Computed values

Q: What does r2SCAN+rVV10 give for KNaTiO$_{3}$ (potassium sodium titanium oxide) [#15]?
A: The density is 3.12 g/cm³, the energy above competing phases is -14 meV/atom and the cohesive energy is 5.30 eV/atom.

Q: What does r²SCAN give for BaPd$_{4}$Ag$_{8}$ intermetallic [#139]?
A: The density is 9.73 g/cm³, the energy above competing phases is 20 meV/atom, the cohesive energy is 3.36 eV/atom and the states at Fermi level is 0.29 per eV per atom.

Task: estimate the a fit to the RPA's screening (on r2SCAN's bands) result for Ba3GaN3 [P63/m].
Answer: inverse range of the screening 1.23 Å⁻¹

Q: What does r²SCAN give for Na$_{5}$BiO$_{5}$ (sodium bismuth oxide) [#12]?
A: The lattice thermal conductivity along a at 300 K by the Boltzmann equation in r2SCAN is 4.79 W/(m K), the lattice thermal conductivity along b at 300 K by the Boltzmann equation in r2SCAN is 6.86 W/(m K), the lattice thermal conductivity along c at 300 K by the Boltzmann equation in r2SCAN is 3.94 W/(m K), the free path beyond which half of the heat is carried at 300 K by the Boltzmann equation in r2SCAN is 30.2 nm, the mean lattice thermal conductivity with one isotope of each element at 300 K by the Boltzmann equation in r2SCAN is 5.14 W/(m K) and the share of the heat-carrying phonons' scattering that is by four-phonon collisions at 300 K by the Boltzmann equation in r2SCAN is 9.0 %.

Task: estimate the Meep, on r2SCAN+rVV10 with the gap of HSE06 result for SnGeS$_{3}$ [#14].
Answer: efficiency of a flat lens's zone at 532 nm 78.8 %

Q: What does r²SCAN give for rock salt gallium nitride?
A: The theoretical least direct gap is 3.38 eV.
Experiment gives GaN (P63mc) a band gap of 3.5 eV (bulk).

Q: What does r2SCAN, for the best-conducting or the mean polarisation give for Sc3Al [P63/mmc] (remark: above a zero of ε1 at 0.62 eV that is too damped to count)?
A: The energy of the lowest plasmon for the best-conducting or the mean polarisation is 13.86 eV.

Task: estimate the r2SCAN+rVV10 result for Li$_{2}$BeI$_{4}$ (lithium beryllium iodide) [#121].
Answer: shear modulus 6 GPa and Young's modulus 15 GPa

Task: estimate the r²SCAN result for the (011) surface plane of Fe$_{5}$Co$_{6}$Si (iron cobalt silicide) [#71].
Answer: surface energy 2.75 J/m²

Task: estimate the r²SCAN result for Sr$_{2}$SiS$_{4}$ [#11].
Answer: shear modulus 18 GPa and Young's modulus 48 GPa

Q: What does r²SCAN give for MnCo$_{3}$Ge$_{2}$ (manganese cobalt germanide) [#164]?
A: The net magnetic moment is 1.01 μB per atom.

Task: estimate the HSE06 result for HfS$_{2}$Br$_{2}$ [#12].
Answer: theoretical band gap 2.60 eV